{"formula": "RbSmS2 (10-11) [R-3m]/NaCl (100) [Fm-3m] interface", "xc": "r²SCAN+rVV10", "interface separation energy [J/m²]": 0.246, "shortest interfacial contact distance [angstrom]": 2.76, "interface dipole barrier [eV]": -0.337}
{"formula": "Ba4Sb2O (001) [I4/mmm]/Bi2GeO5 (100) [Cmc2_1] interface", "xc": "r²SCAN+rVV10", "interface separation energy [J/m²]": 1.29, "shortest interfacial contact distance [angstrom]": 2.51, "interface dipole barrier [eV]": -2.28}
{"formula": "InN (11-20) [P6_3mc]/RbMnF3 (100) [Pm-3m] interface", "xc": "r²SCAN+rVV10", "interface separation energy [J/m²]": 1.63, "shortest interfacial contact distance [angstrom]": 2.05, "interface dipole barrier [eV]": 0.740}
{"formula": "TaSe3 (001) [P2_1/m]/CdSe (110) [F-43m] interface", "xc": "r²SCAN+rVV10", "remark": "this method failed a lab check: work of separation", "interface separation energy [J/m²]": 0.254}
{"formula": "Ni3S2 (01-12) [R32]/P2O5 (100) [Pnma] interface", "xc": "r²SCAN+rVV10", "remark": "this method failed a lab check: work of separation", "interface separation energy [J/m²]": 0.120}
{"formula": "Ti2AlN (0001) [P6_3/mmc]/In (101) [I4/mmm] interface", "xc": "r²SCAN+rVV10", "interface separation energy [J/m²]": 3.12, "shortest interfacial contact distance [angstrom]": 2.82, "contact potential difference Φ(Ti2AlN) − Φ(In) [eV]": 0.865}
{"formula": "CdTe (110) [F-43m]/Ca2SnO4 (101) [Pbam] interface", "xc": "r²SCAN+rVV10", "interface separation energy [J/m²]": 0.645, "shortest interfacial contact distance [angstrom]": 2.19, "interface dipole barrier [eV]": 1.07}
{"formula": "P31c Si3N4(10-10) on Pnma LaGaO3(100)", "xc": "r²SCAN+rVV10", "interface separation energy [J/m²]": 3.57, "shortest interfacial contact distance [angstrom]": 1.65, "interface dipole barrier [eV]": 3.20}
{"formula": "ZnTe (110) [F-43m]/LaAlO3 (11-20) [R-3c] interface", "xc": "r²SCAN+rVV10", "interface separation energy [J/m²]": 0.693, "shortest interfacial contact distance [angstrom]": 1.97, "interface dipole barrier [eV]": 0.899}
{"formula": "ZrO2 (100) [P4_2/nmc]/ZrS3 (001) [P2_1/m] interface, fit 2", "xc": "r²SCAN+rVV10", "interface separation energy [J/m²]": 0.429, "shortest interfacial contact distance [angstrom]": 2.98, "interface dipole barrier [eV]": 0.329}
{"formula": "Th (111) [Fm-3m]/4H SiC (0001)A interface", "xc": "r²SCAN+rVV10", "remark": "this method failed a lab check: work of separation", "interface separation energy [J/m²]": 4.47}
{"formula": "Pt (001) bonded to NaF (110)", "xc": "r²SCAN+rVV10", "remark": "this method failed a lab check: a work of adhesion's change between two substrates", "work of interfacial separation per unit area [J/m²]": 0.720, "W_ad (capped at 2γ_metal) [J/m²]": 0.723, "Young–Dupré contact angle [deg]": 135}
{"formula": "NbAs2 (20-1) [C2/m]/LuTaO4 (11-1) [P2/c] interface", "xc": "r²SCAN+rVV10", "remark": "this method failed a lab check: work of separation", "interface separation energy [J/m²]": 0.896}
{"formula": "SrCaSn (100) [Pnma]/TaON (100) [P2_1/c] interface", "xc": "r²SCAN+rVV10", "interface separation energy [J/m²]": 1.36, "shortest interfacial contact distance [angstrom]": 2.29, "interface dipole barrier [eV]": -2.71}
{"formula": "Sr3P2O8 (01-12) [R-3m]/AlN (11-20) [P6_3mc] interface", "xc": "r²SCAN+rVV10", "interface separation energy [J/m²]": 1.13, "shortest interfacial contact distance [angstrom]": 1.87, "interface dipole barrier [eV]": -1.44}
{"formula": "Si (100) [Fd-3m]/SrTiO3 (100) [Pm-3m] interface", "xc": "r²SCAN+rVV10", "interface separation energy [J/m²]": 2.19, "shortest interfacial contact distance [angstrom]": 1.77, "interface dipole barrier [eV]": 1.00}